First-principles data

Crystal & Functional & Remark & Thermochemical threshold E$_{th}$(0 K) [eV] \\
\hline
dissociative electron ionisation of an isolated MoCl$_{4}$I molecule giving neutral MoCl$_{4}$, I⁺ and 2 outgoing electrons & PBE0-D3(BJ)//ωB97X-D3(BJ) & not checked against measurements; includes a large, rough spin-orbit shift & 11.05 \\